compound	symmetry	system	lab value	theory	remark	result
LaSbO4	Cmc2_1, #36	-	-	SevenNet-l3i5 (machine-learned potential)	-	volume per atom 14 Å3/atom
cubic perovskite PbTiO3	-	-	PbTiO3 (tetragonal, P4mm): highest zone-centre phonon 794 cm⁻¹ (single crystal, A1(LO3) mode, Raman)	DFT-PBE	without LO-TO splitting	top zone-centre optical mode 462 cm⁻¹
thortveitite-type Mg2As2O7	C2/m, #12	+2% uniaxial strain along [100], other dimensions held	-	WC	doubtful	hole effective mass (harmonic mean over directions) 2.529 m_0
rutile PtO2	P42/mnm	-	-	rSCAN	-	electronic density of states near the Fermi level (within about 0.2 eV) 0.346 states/eV per atom